First-principles data

| Formula | Case | Method | Remark | Hf 4f7/2 CLS relative to the substrate component [eV] |
|---|---|---|---|---|
| hydroxylated monoclinic HfO2(001), with 7.6 bridging OH per nm² | surface Hf atom (bonded to 6 O, and to O of the adsorbate; 1.1 Å below the adsorbate-free surface's top heavy atom) beside intact adsorbed RuO4, coverage 0.95 per nm² | PBEsol ΔSCF on r²SCAN+rVV10 geometries | its lab check passed, but had no case like this; less sure for a transition metal in a compound | 0.12 |